Computed values

- cubic aluminum phosphide, (1 1 0) surface plane, d_slab = 11.6 Å: LDA (remark: doubtful: it includes the strain energy of another functional's geometry) surface energy σ 1.12 J/m²
- L12 FePd3, (1 1 1) surface plane, d_slab = 8.8 Å: CHGNet 0.3.0 (machine-learned potential) surface energy σ 0.85 J/m²
- CNNb2 [P-3m1], (10-10) surface plane, d_slab = 10.4 Å: LDA (VWN) (remark: doubtful: it includes the strain energy of another functional's geometry) surface energy σ 2.82 J/m²
- γ-CuTi, (0 0 1) surface plane, d_slab = 11.8 Å: PET-OMat-S (machine-learned potential) surface energy σ 2.38 J/m²
- AgClLi3P [R3m], (11-20) surface plane, d_slab = 14.2 Å: WC (remark: doubtful: it includes the strain energy of another functional's geometry) surface energy σ -0.68 J/m²
- AlInO3 [P6_3/mmc], (10-10) surface plane, d_slab = 8.5 Å: r2SCAN surface energy σ 1.14 J/m²
- Th2S3-type titanium(III) oxide, (0 0 1) surface plane, d_slab = 4.1 Å: SevenNet-l3i5 (machine-learned potential) surface energy σ 1.38 J/m²
- NiSi2Ti [Pmn2_1], (1 0 0) surface plane, d_slab = 9.5 Å: PBEsol surface energy σ 1.60 J/m²
- CoGeNiSi [Pmm2], (1 1 0) surface plane, d_slab = 4.4 Å: PBEsol surface energy σ 1.30 J/m²
- hexagonal close-packed rhodium, (0001) surface plane, d_slab = 8.7 Å: PBEsol surface energy σ 2.32 J/m²
- hafnium titanate [I-4m2], (1 0 0) surface plane, d_slab = 7.8 Å: PBEsol+U surface energy σ 0.94 J/m²
- brookite (titanium dioxide), (0 1 0) surface plane, d_slab = 13.8 Å: Buckingham (force field) surface energy σ 2.18 J/m²; vs experimental value: TiO2 (brookite, Pbca): mean surface energy = 1 J/m² (calorimetry)